Computed values

Task: estimate the r²SCAN-D4/SMD//B3LYP-D4 result for the aqueous cleavage of the Si-N bond of Si(SiH3)(NH2)2-NHSiH3 (a cluster model of silicon-rich nitride) by acid hydrolysis with H3O⁺ (3 further explicit waters, etchant at 1 mol/L, associative path) (remark: this method missed its lab check; in ωB97M-V/SMD it lies below a neighboring minimum, so is no barrier from that side).
Answer: Gibbs energy ΔG of transition state 2 (transfer of hydrogen) relative to the infinitely separated reactants at 25 °C -19.5 kJ mol⁻¹ and Gibbs free energy of TS3 (H transfer) relative to the separated reactants at 25 °C -10.6 kJ mol⁻¹

Q: What does RPBE//rev-vdW-DF2 give for the reaction Zn(hfac)* → Zn* + hfac* on Ir(111) (hfac: hexafluoroacetylacetonate)?
A: The E_TS − E_IS, with the adsorbed reactant as initial state is 0.74 eV.

Task: estimate the PBEsol result for (La, Nb) co-doped monoclinic ZrO2 (P21/c) with 3.12% La and 3.12% Nb on the cation sites (stress-free, one quasi-random Zr30LaNbO64 cell) (remark: not checked against measurements).
Answer: relative energy (polar Pca2_1 phase = 0) -43.4 meV per formula unit

Q: What does r²SCAN+rVV10 give for the band of the Si-O stretch of OH bonded to Si (mixed with the motion of the slab's own bonds; bend of OH bonded to Si; one mode per cell) at the reacting site after the step O-H* + Si2Cl6 → O-Si(SiCl3)Cl2* + HCl (SiCl3 = trichlorosilyl) on amorphous SiO2 with 4.1 OH per nm² (1.5 nm² cell) (remark: one small patch, and a learned potential made the glass; the product may have lower forms; less sure, as it couples to atoms that were held)?
A: The portion of the band attributable to the stated motion is 40 %.

Task: estimate the r²SCAN-D4/SMD//B3LYP-D4 result for H2PO4⁻-assisted hydrolysis of the Si–O bond in Si(OSiH3)2(OH)-OSiH3 (SiO2 cluster model) in aqueous solution (3 further explicit waters, etchant at 1 mol/L, associative path) (remark: this method missed its lab check).
Answer: ΔG(separated reactants → product complex) at 25 °C 19.4 kJ mol⁻¹

Q: What does rev-vdW-DF2//r²SCAN+rVV10 give for the reaction [C4H10O3P]H* + Ru(EtCp)2 → [C4H10O3P]Ru(EtCp)* + EtCpH (Ru(EtCp)2 = bis(ethylcyclopentadienyl)ruthenium) at a full inhibitor layer of butylphosphonic acid (bound by BuPO3H2 → PC4H10O3* + ½ H2; 5.7 per nm²) on clean Ru(0001) (1.57 nm² cell) (remark: not checked against measurements; from a constrained structure, not a true saddle; the reference layer relaxed to a lower form)?
A: The transition-state energy relative to the separated reactants is 7.08 eV and the transition-state energy relative to the adsorbed state is 7.68 eV.

Task: estimate the rev-vdW-DF2//r²SCAN+rVV10 result for the reaction Hf* + 4 F* + 4 C2H6(g) → Hf vacancy + Hf(C2H5)4(g) + 4 HF(g) at a top Hf atom (originally bonded to 5 F and 1 O) on a-HfO2 with 6.7 F/nm² (1.19 nm² cell) (remark: r2SCAN+rVV10 missed its lab check on which materials etch; one patch of a glass that a learned potential made; the surface is metastable, as it has a lower form).
Answer: ΔE_rxn per atom removed (overall reaction) 13.30 eV

Task: estimate the LAK ΔSCF on r²SCAN geometries result for an In atom (neighbours O at 2.05, 2.09, 2.13, 2.19 and 2.25 Å; nearest metal Ga at 3.07 Å) in amorphous mixed oxide of indium, gallium and zinc in the atomic proportions 1:3:6 (defect-free, quenched sample 2) (remark: not checked against measurements; a learned potential made the glass).
Answer: In 3d chemical shift in binding energy, referenced to the average of all In sites in the defect-free film 0.25 eV

Q: What does r2SCAN give for a Zn atom (bonded to 4 O at 1.92 to 1.98 Å) in InGaZnO4 (amorphous, low density, 5.53 g/cm³) (defect-free, quenched sample 4) (remark: such values missed their lab check; a learned potential made the glass)?
A: The ⁶⁷Zn NQCC (C_Q) is 16.4 MHz and the η_Q is 0.75.

Q: What does optB88-vdW//rev-vdW-DF2 give for SiH* → H* + Si* on Si-precovered Mo(110) (14.3 Si atoms/nm²) (1.12 nm² cell) (remark: the same calculation in rev-vdW-DF2 missed its lab check on clean surfaces' barriers; the surface itself rearranges)?
A: The E_TS − E_IS, with the adsorbed reactant as initial state is 0.26 eV and the ΔE_a,app (covered − clean), with gas-phase reference states is 1.32 eV.

Task: estimate the r2SCAN result for an O atom (bonded to 1 In and 2 Zn; to 2 In and 2 Zn without the defect; 3.48 Å from the defect) at interstitial H (charge -1; as a hydroxyl; nearest metals Zn at 2.3 Å, Zn at 2.4 Å, Zn at 2.5 Å, In at 2.8 Å and Zn at 3.0 Å) in non-crystalline In-Zn oxide of metal composition In:Zn = 1:2 (remark: such values missed their lab check; a learned potential made the glass; metals trap two of the electrons, and in HSE06 such forms are almost never as stable as charge +1).
Answer: ¹⁷O quadrupolar coupling constant C_Q 3.50 MHz and η_Q 0.29

Task: estimate the harmonic transition-state theory on rev-vdW-DF2 result for HCHO_ads → CH2_ads + O_ads on aluminum-terminated RuAl(100) (remark: this method missed its lab check on barriers).
Answer: log10(k_1/s⁻¹), forward step, T = 200 °C 4.6, log10(k_1/s⁻¹), forward step, T = 300 °C 6.1, log10(k_1/s⁻¹), forward step, T = 400 °C 7.2, log10 of the reverse rate constant in s⁻¹ at 300 °C, per site at unit coverages 1.4 and log10 of the probability of reaction per surface impingement from the gas at 300 °C 0.0

Task: estimate the r²SCAN+rVV10 result for the band of the symmetric N-H stretch of hydrogen-bonded NH2 bonded to Si (one mode per cell) at the reacting site before the step N-MoCl4* + NH3 → N-MoCl3(NH2)* + HCl (earlier: MoCl5 binds at N-H and loses Cl as HCl; one surface proton had also moved) on β-Si3N4(0001) with NH2 and NH coverages of 6.0 and 6.0 nm⁻² (1.5 nm² cell) (remark: such values missed their lab check in r2SCAN+rVV10; rough for a hydrogen-bonded group).
Answer: Morse estimate of the anharmonic vibrational wave number 3307 1/cm

Q: What does r2SCAN give for Sr-substituted polar orthorhombic ZrO2 with Sr on 6.25% of cation sites and 3.12% of the O sites vacant to compensate it ((111) film at 0% biaxial strain, one quasi-random Zr30Sr2O62 cell) (remark: not checked against measurements)?
A: The orientationally averaged static dielectric constant, clamped cell is 26.6, the static dielectric constant perpendicular to the film plane at constant strain is 28.0, the average high-frequency dielectric constant ε_∞ is 4.90, the static relative permittivity ε_r along the long axis a at constant strain is 23.2, the strain-clamped static dielectric constant ε_bb is 26.7 and the low-frequency dielectric constant along [001], the polar axis, at constant strain is 29.8.

Task: estimate the r2SCAN result for a freestanding 1.17 nm (110) film of Ta (Im-3m, no. 229) (5 atomic layers, with 6.5 N atoms/nm² adsorbed in an ordered layer on the top face).
Answer: z(N) − z(highest film atom) 0.80 angstrom and smallest N adatom–Ta nearest-neighbour separation 1.98 angstrom

Q: What does DLPNO-CCSD(T)/CBS//B3LYP-D4 plus ωB97M-V/SMD solvation give for Si-O bond breaking by H2O in the water-solvated Si(OSiH3)2(OH)-OSiH3 cluster model of SiO2 (3 further explicit waters, in pure water, associative path) (remark: this method missed its lab check)?
A: The Gibbs free energy of the reactant complex relative to the separated reactants at 25 °C is 22.3 kJ mol⁻¹, the activation free energy from the separated reactants to the first transition state (Si–O bond formation) at 25 °C is 59.8 kJ mol⁻¹, the Gibbs free energy at 25 °C of adduct intermediate Int1 referenced to the infinitely separated reactants is 59.9 kJ mol⁻¹, the Gibbs free energy of the second intermediate (adduct) relative to the separated reactants at 25 °C is 94.1 kJ mol⁻¹, the Gibbs energy of the third reaction intermediate (adduct) minus the summed Gibbs energies of the individual reactants at 25 °C is 78.2 kJ mol⁻¹ and the ΔG(isolated reactants → Si–O cleavage TS4) at 25 °C is 82.0 kJ mol⁻¹.